* gas-phase dissociative ionization e⁻ + CoCp(SMe2) → CoCp + Me2S⁺ + 2 e⁻: ωB97M-V//ωB97X-D3(BJ) (remark: not checked against measurements) thermochemical onset at 0 K 9.91 eV
* gas-phase dissociative electron attachment e⁻ + TiH(NHMe)3 → Ti(NHMe)3⁻ + H: CCSD(T)//ωB97X-D3(BJ) (remark: not checked against measurements; a ground state's spin is unsure) thermochemical onset at 0 K 3.02 eV
* gas-phase dissociative ionization e⁻ + MnCp(CO)(SMe2) → MnCp(CO)⁺ + Me2S + 2 e⁻: B2GP-PLYP-D3(BJ)//ωB97X-D3(BJ) (remark: not checked against measurements; spin-contaminated) thermochemical onset at 0 K 6.63 eV
* the gas-phase dissociative ionization e⁻ + MnMe(CO)3 → MnMe(CO)2⁺ + CO + 2 e⁻: CCSD(T)//ωB97X-D3(BJ) (remark: not checked against measurements; a large triples correction; a ground state's spin is unsure) thermochemical onset at 0 K 7.50 eV
* gas-phase dissociative ionization e⁻ + NbF5(NHMe2) → NbF4(NHMe2)⁺ + F + 2 e⁻: B2GP-PLYP-D3(BJ)//ωB97X-D3(BJ) (remark: not checked against measurements) thermochemical onset at 0 K 12.35 eV
* gas-phase dissociative electron attachment e⁻ + GeCl2(NHMe2) → GeCl2⁻ + HNMe2: CCSD(T)//ωB97X-D3(BJ) (remark: not checked against measurements) thermochemical onset at 0 K -0.23 eV
* gas-phase dissociative ionization e⁻ + BMe3(OMe2) → BMe3⁺ + Me2O + 2 e⁻: r²SCAN-D4//ωB97X-D3(BJ) (remark: not checked against measurements) thermochemical onset at 0 K 9.62 eV
* the gas-phase ion-pair formation e⁻ + InMe2(tBu) → InMe2⁻ + tBu⁺ + e⁻: CCSD(T)//ωB97X-D3(BJ) (remark: not checked against measurements) thermochemical onset at 0 K 7.78 eV